DFT results

[PBEsol+DMFT] Fe6GeSi (P4/mmm), neutral Fe-on-Ge antisite, 32-atom cell: max. long-lived d moment (PM state) = 1.379 Bohr magnetons, largest unscreened (instantaneous) d-shell local moment = 2.120 Bohr magnetons
[vdW-DF2] Sr3Ag2Zn2P4 (P-3m1, trigonal): density of states within about 0.4 eV of the Fermi energy = 0.089 states/eV per atom
[DFT (PBEsol)] HfTe (P-6m2), (11-20) surface, 5.5 Å film: surface energy per unit area = 1.06 J m-2
[r2SCAN meta-GGA] NbVFe2 (P4/mmm, tetragonal), (110) surface plane, 5.9 Å film (remark: doubtful): total magnetic moment per atom = 0.47 μB per atom